Simulation summary

According to DFT (r2SCAN), the (10-10) surface of La2PdAl6 (P-3m1) (5.2 Å thick film) has a surface energy of 1.0 J/m². According to DFT (r2SCAN), the (110) surface of MgZrN2 (I41/amd) (14.1 Å thick film) has a surface energy of 2.8 J/m². According to hybrid DFT (HSE06), the (100) surface of LaRuCoB2 (I-4m2) (7.5 Å thick film) (remark: doubtful: it includes the strain energy of another functional's geometry) has a surface energy of 2.3 J/m². At the MACE-MPA-0 (machine-learned potential) level, the (010) surface of MgCd2Hg2Te5 (Imm2) (9.2 Å thick film) shows a surface energy of 0.2 J/m². According to DFT (r2SCAN), the (11-20) surface of InAlTe2 (R3m) (8.1 Å film) has a surface energy of 0.0 J/m². According to DFT (PBEsol), the (10-10) surface of IrCo2Pt (R-3m) (7.6 Å film) has a surface energy of 2.6 J/m². At the SevenNet-0 (machine-learned potential) level, the (11-20) surface of RuTlF6 (R-3m) (15.5 Å thick film) shows a surface energy of 0.1 J/m². According to DFT (r2SCAN), the (11-20) surface of LaNiO6I (P312) (10.4 Å thick film) has a surface energy of 1.2 J/m². According to hybrid DFT (HSE06), the (110) surface of YSc2Pd3 (P4/mmm) (9.4 Å film) (remark: doubtful: it includes the strain energy of another functional's geometry) has a surface energy of 1.1 J/m². According to hybrid DFT (HSE06), the (100) surface of MgTaRh2 (I4/mmm) (4.2 Å thick film) (remark: doubtful: it includes the strain energy of another functional's geometry) has a surface energy of 1.9 J/m². According to DFT (r2SCAN), the (11-20) surface of BaIrSbO6 (P312) (5.3 Å film) has a surface energy of 0.9 J/m². At the hybrid DFT (HSE06) level, the (100) surface of Sr2Pt2Al3 (C2/m) (4.9 Å thick film) (remark: doubtful: it includes the strain energy of another functional's geometry) shows a surface energy of 0.9 J/m². At the DFT (PBEsol) level, the (11-20) surface of TiAuAl (P-6m2) (10.9 Å thick film) shows a surface energy of 1.8 J/m². According to MACE-MPA-0 (machine-learned potential), the (100) surface of Gd2CuO4 (I4/mmm) (7.7 Å thick film) has a surface energy of 1.1 J/m². At the DFT (PBEsol) level, the (010) surface of CsCNSe (Pnma) (6.3 Å film) shows a surface energy of 0.1 J/m². According to DFT-LDA, the (11-20) surface of Ba2N (R-3m) (5.9 Å thick film) (remark: doubtful: it includes the strain energy of another functional's geometry) has a surface energy of 0.4 J/m². At the hybrid DFT (HSE06) level, the (10-10) surface of Y2ZrZn3 (P-3m1) (16.8 Å thick film) (remark: doubtful: it includes the strain energy of another functional's geometry) shows a surface energy of 1.3 J/m². At the vdW-DF2 level, the (110) surface of TiVCrMn (P4mm) (8.2 Å thick film) (remark: doubtful: it includes the strain energy of another functional's geometry) shows a surface energy of 2.4 J/m². At the DFT (r2SCAN) level, the (110) surface of ZnCN2 (I-42d) (6.2 Å film) shows a surface energy of 0.4 J/m². According to DFT-LDA, the (001) surface of YNiAu (P21/c) (13.7 Å thick film) (remark: doubtful: it includes the strain energy of another functional's geometry) has a surface energy of 1.9 J/m². According to DFT (PBEsol), the (100) surface of UNi2P2 (I4/mmm) (5.6 Å thick film) (remark: doubtful) has a surface energy of 2.1 J/m². At the DFT (PBEsol) level, the (10-10) surface of CdSn3Se4 (R-3m) (6.0 Å thick film) shows a surface energy of 0.4 J/m². At the DFT (r2SCAN) level, the (010) surface of HfPdSb (Pnma) (10.9 Å thick film) shows a surface energy of 1.2 J/m². According to DFT (r2SCAN), the (11-20) surface of Au2SnSb (R-3m) (14.2 Å thick film) has a surface energy of 0.7 J/m². According to DFT (r2SCAN), the (001) surface of ZrIr2Si (Cmcm) (10.3 Å thick film) has a surface energy of 2.9 J/m². According to MS-B86bl, the (100) surface of BaSn2O3 (Imma) (9.2 Å thick film) (remark: doubtful: it includes the strain energy of another functional's geometry) has a surface energy of 0.6 J/m². According to DFT (PBEsol), the (100) surface of MoMn2B4 (Immm) (7.5 Å thick film) has a surface energy of 3.5 J/m². At the DFT (r2SCAN) level, the (110) surface of TiVMoCo (F-43m) (10.5 Å thick film) shows a surface energy of 2.8 J/m². According to SevenNet-0 (machine-learned potential), the (110) surface of Nb5IrRh4 (P4/mmm) (8.0 Å thick film) has a surface energy of 1.8 J/m². At the DFT (PBEsol) level, the (110) surface of Y4AuAl3 (P4/mmm) (5.0 Å thick film) shows a surface energy of 1.2 J/m². According to hybrid DFT (HSE06), the (100) surface of LaTaGe (P4/nmm) (4.0 Å thick film) (remark: doubtful: it includes the strain energy of another functional's geometry) has a surface energy of 1.6 J/m². At the N12 level, the (010) surface of In4AlP4Sb (Imm2) (8.4 Å thick film) (remark: doubtful: it includes the strain energy of another functional's geometry) shows a surface energy of 0.5 J/m².